First-principles data

crystal, space group, system, method, result
Pb2HfCaO6, "F-43m, cubic", -, r2SCAN, computed minimum direct band gap 3.185 eV
Ni3CoTi4Ge4, "I-42m, tetragonal", at the lattice parameters of Zr4CoNi3Ge4, PBEsol, mean density of states in a window of roughly ±0.4 eV centred on EF 0.774 states/eV per atom